First-principles data

BiCs3SbI9 [P3m1] | PBEsol | calculated band gap: 1.50 eV
Sc2In2GaN5 [R3m] | revPBE | hole mass (harmonic mean over directions): 0.465 m_e
SnSb [P4/mmm], [110] axis strained uniaxially by +0.75% | PBE (remark: doubtful) | mean Fermi velocity: 11.38 10⁵ m/s
TiSnS4 [P2/m] | r2SCAN+rVV10 | formation energy: -1.03 eV/atom
Sc2SeTe2 [R-3m] | rev-vdW-DF2 | shear modulus (Hill average): 20.44 GPa | Young's modulus (Hill average): 50.59 GPa | elastic constant C11: 86.79 GPa | elastic constant C12: 20.39 GPa | elastic constant C13: 12.36 GPa
AlS, isolated sheet, cell parameters taken from GaS | SCAN | electron affinity: 3.85 eV
Sn2BiLiO6 [R3], pressurized to 8 GPa | RPBE | calculated band gap: 2.38 eV
CdMnTe2 [R3m], -1.5% uniaxial strain along [11-20] | PBE (remark: not the ground state) | magnetic moment: 1.25 μB/atom